DFT results

ScAgNiGa (#187) was studied in hybrid DFT (HSE06), where its theoretical band gap equals 0.00 eV. Within hybrid DFT (HSE06), Ti2GaN (#194) (uniaxial strain ∥ [1-100]: +0.8%) is found to have a theoretical band gap of 0.00 eV. As measured, I (Cmce) has a band gap of 1.3 eV. Within r2SCANh, orthorhombic I (#64) is found to have a theoretical band gap of 1.72 eV. Experiment gives ZnGeAs2 (chalcopyrite, I-42d) a band gap of 1.15 eV (at Γ). ZnGeAs2 (P-4m2) was studied in hybrid DFT (HSE06) (remark: doubtful), where its theoretical band gap equals 0.25 eV. TaW2N3 (#155) was studied in TM, where its theoretical band gap equals 0.00 eV. Within mBEEF, Cd7S2Se2Te3 (#166) is found to have a theoretical band gap of 0.00 eV. SbAs3Te6 (#11) ((001) biaxial strain, ε = +3.6%) was studied in hybrid DFT (HSE06), where its theoretical band gap equals 0.59 eV. CsCrSO6 (P312) was studied in hybrid DFT (HSE06), where its theoretical band gap equals 1.89 eV.